First-principles data

Calculations on GaMgF5 (No. 19) (at T = 600 K) with DFT-r2SCAN yield a κ_lat of 2.3 W m-1 K-1, an isotopically pure lattice thermal conductivity of 2.3 W m-1 K-1, a polycrystalline lattice thermal conductivity (100 nm grain size) of 2.1 W m-1 K-1, a lattice heat diffusivity of 0.66 mm²/s, an isochoric heat capacity per unit volume of 3.49 MJ/(m³ K) and an anharmonic phonon linewidth as a percentage of phonon frequency (weighted by heat capacity) of 6.7.
With r2SCAN+rVV10 and r2SCAN, we obtain for SnZrSe4 (No. 44) a position of the strongest Raman peak of 292 cm⁻¹, a percentage of the total Raman spectral area in the strongest line of 39, a Raman efficiency of the strongest peak of 22000 ×10⁻⁹ per cm per sr, a Raman scattering efficiency integrated over the whole spectrum of 58000 ×10⁻⁹ per cm per sr and a Tr(ε∞)/3 of 9.74.